{"compound": "diamond cubic Si", "space_group": "Fd-3m", "system": "Sn on Si's site next to Te on Si's site, charge +1, spin 1/2, about C3v symmetry", "method": "PBEsol on HSE06 geometries", "remark": "probably depends on the cell's size", "summed spin population Σρ(Si) [electrons]": 0.94, "summed spin population Σρ(Sn) [electrons]": 0.04, "summed spin population Σρ(Te) [electrons]": 0.02}